Calculated properties

Within r2SCAN+rVV10, Sr2AlO3H (space group I4mm) (+3% biaxial strain in the (110) plane) is found to have a computed band gap of 4.1 eV.
BaNiRuGe2 (space group F222) was studied in MACE-MPA-0 (machine-learned potential), where its volume equals 21 Å³/atom.